Formula & Space group & Functional & Result \\
\hline
Ag1 Au3 Ca2 Ga4 & No. 115 & r2SCAN & spectral extent of optical hyperbolicity 0.00 eV; average interband contribution to Im(ε) in the 800–2500 nm range 42 \\
Ga2 Ru1 Y1 & No. 11 & r2SCAN & stiffness coefficient c$_{46}$ 9.9 GPa \\